Calculated properties

[SevenNet-l3i5 (machine-learned potential)] Ge2CSi3N8 (Pm, #6): formation energy = -0.39 eV/atom
[DFT-PBE] Sc3Al2N5 (Immm, #71): calculated smallest direct gap = 1.087 eV
[optB86b-vdW] hexagonal La2O2S (P-3m1, #164), (11-20) face, 8.1 Å film (remark: doubtful: it includes the strain energy of another functional's geometry): surface energy σ = 1.11 J/m^2
[DFT-PBE] SrCuO2 (Cmcm, #63), (001) face, 4.0 Å film: E_vac − E_VBM = 4.22 eV
[DFT-r2SCAN] Sn2S3Te (Ima2, #46), neutral O interstitial, 24-atom cell: maximum host-atom displacement = 0.626 Å
[r2SCAN+rVV10] GaAlO3, Sn substituting for Ga in a sheet, 1 in 7 (remark: doubtful: it includes the strain energy of another functional's geometry): substitution energy E_sub = 3.42 eV
[DFT-r2SCAN] LuAl3O6 (R3, #146), neutral vacancy on the Al sublattice (site 1 of 3), 40-atom cell: avg. 1NN radial relaxation around the defect (+ outward, − inward) = 0.201 Å, maximum host-atom displacement = 0.466 Å
[HSE06@PBE] LiNbO3-type ZnGeO3, (11-20) face, 10.2 Å film: E_vac − E_VBM = 8.40 eV
[DFT-PBEsol] AgGaNBr (R3m, #160), (11-20) face, 6.6 Å film: surface energy σ = 0.49 J/m^2
[r2SCAN+rVV10] RuNiGe2 (P21, #4), (100) face, 14.3 Å film: calculated band gap = 0.00 eV
[PBE+D3(BJ)] PdNb2O3S3 (Cm, #8): mean layer spacing = 5.498 Å
[DFT-PBEsol] NaLi2C3 (Imm2, #44): formation energy = 0.17 eV/atom
[DFT-PBEsol] wurtzite MgS (P63mc), neutral Mg interstitial, under +1.6% of biaxial strain in the (0001) plane, 36-atom cell: maximum host-atom displacement = 0.362 Å
[PBE+D3(BJ)] dhcp Al (P63/mmc, #194), (10-10) face, 4.9 Å film: work function Φ = 4.06 eV; vs measured: Al (fcc, Fm-3m): work function 4.19 eV
[optB88-vdW] Ga2Al5PAs6 (Cm, #8): directional harmonic mean hole mass ⟨1/mh*⟩⁻¹ = 0.220 m₀
[HSE06@PBE] wurtzite InP (P63mc), (10-10) surface, 10.9 Å film: E_vac − E_VBM = 5.54 eV; vs measured: InP (F-43m): ionisation energy 5.85 eV